Computed values

Al2CO (P-4m2, No. 115), (001)-plane biaxial strain: +1.5%
functional: LMBJ
theoretical smallest direct gap: 2.627 eV

In3SbTe4Zn (P1, No. 1), keeping the ZnIn3AsTe4 lattice
functional: DFT-PBEsol
theoretical smallest direct gap: 0.731 eV